Simulation summary

At the PET-OMat-S (machine-learned potential) level, Au2SnSb (R-3m) (+1.5% biaxial strain in the (11-20) plane) shows an energy relative to the unstrained cell of 1.837 meV/atom and a mean in-plane stress, positive in tension of 0.778 GPa. According to PBEsol, Ta2NbIn (P4/mmm) has a phonon-limited resistivity at 300 K of 27 μΩ cm. At the HSE06 level, CuBC4N4 (P-43m) (-4.5% uniaxial strain along [001]) (remark: without LO-TO splitting) shows a highest zone-center phonon of 2371 cm⁻¹. At the EAM (force field) level, TiAl2 (No. 65) (+2.25% [100]/[001] shear strain) shows a lowest optical phonon at the zone centre (negative if imaginary) of 201.3 cm⁻¹.